Simulation summary

LDA predicts that S at the Sb position in K2CuSb in Cmcm (sublattice concentration 1/8) has a theoretical width of the largest electronic gap close to EF of 0.653 eV and a theoretical energy gap between occupied and unoccupied states of 0.000 eV.
LDA predicts that Se at the As position (site 6 of 7) in ordered Ga0.625Al0.375P0.125As0.875 in P1 (sublattice concentration 1/14) (remark: doubtful: it includes the strain energy of another functional's geometry) has a substitutional energy of 0.35 eV.